First-principles data

| formula | symmetry | system | theory | calculated energy band gap [eV] |
|---|---|---|---|---|
| CdSnS2 | P4mm | at 0.5 GPa | DFT (LDA) | 0.00 |